With PBEsol, we obtain for Mn2IrCo (space group C2/m, #12) (at 7.5 GPa) (remark: not the ground state) a net magnetic moment μ of 0.18 Bohr magnetons per atom.